Calculated properties

Formula & Space group & System & Theory & Calculated bandgap energy [eV] & lab value \\
\hline
tetragonal ScRu2P2 (scandium ruthenium phosphide) & #139 & (100)-oriented surface, 4.0 Å thick film & LDA & 0.0 & - \\
tetragonal CdTe (cadmium telluride) & #136 & (101)-oriented surface, 11.9 Å thick film & HSE06 & 2.2 & bulk CdTe (zinc blende, F-43m): band gap = 1.5 eV \\
tetragonal GeSi2 & #141 & (110)-oriented surface, H-capped slab of thickness 12.4 Å & HSE12s & 1.7 & - \\
orthorhombic AuBiTe3 (gold bismuth telluride) & #36 & - & TASK & 0.5 & - \\
monoclinic TiSnS3Se & #8 & ultrathin sheet, 2 ML & HISS & 0.6 & - \\
tetragonal Co-Pd-Ni compound CoPdNi2 & #119 & (100)-oriented surface, 5.4 Å thick film & HISS & 0.0 & - \\
orthorhombic Ti-Pd-Au compound TiPdAu2 & #59 & (100)-oriented surface, 4.7 Å thick film & PBEsol+DMFT & 0.0 & - \\
Cd3Hg2SeTe4 & Imm2 & (100) surface, 9.1 Å film & HSE06 & 1.7 & - \\
cubic Co4CuSe8 (cobalt copper selenide) & #216 & (001)-oriented surface, 14.6 Å thick film & HSE06 & 0.0 & - \\
V5CrPd2 & P-4m2 & - & PBEsol+DMFT & 0.0 & - \\
tetragonal Ni-In compound NiIn3 & #136 & (100)-oriented surface, 16.9 Å thick film & GAM & 0.0 & - \\
monoclinic Ti-W compound Ti4W & #11 & (001)-oriented surface, 20.7 Å thick film & HSE06 & 0.0 & - \\
CoCuSn4 & - & (11-20) film, about 9 Å thick ({110} on the underlying cubic axes), with Al for the outermost Sn & HSE06 & 0.0 & - \\
hexagonal Rb4KNaAs2 (rubidium potassium sodium arsenide) & #187 & - & PBEsol & 0.0 & - \\
rhombohedral InGaAl3Sb5 (indium gallium aluminum antimonide) & #160 & - & r²SCAN & 0.5 & - \\
tetragonal Sr-Rh-Ga compound SrRhGa3 & #107 & - & HSEsol & 0.0 & - \\
ThAu2In & Fm-3m & (110) surface, 10.0 Å film & r²SCAN & 0.0 & - \\
Ta2AuAl & P4/mmm & (110) surface, 6.0 Å film & BEEF-vdW & 0.0 & - \\
alpha′-Ag3In & Pm-3m & (311) surface, 3.7 Å film & r²SCAN & 0.0 & - \\
Mg6Sn5Bi & Immm & (001) surface, 21.7 Å film & HSE06 & 0.0 & - \\
monoclinic SbGaS2Te & #9 & (010)-oriented surface, 9.3 Å thick film & HSE06 & 1.3 & - \\
orthorhombic Li-La-Sn compound LiLaSn2 & #63 & (001)-oriented surface, 11.3 Å thick film & HSE06 & 0.0 & - \\
monoclinic W3MoS7Se & #6 & ultrathin sheet, 2 ML & LDA & 1.1 & - \\
orthorhombic BaMg2Te3 (barium magnesium telluride) & #71 & - & HSE06 & 1.6 & - \\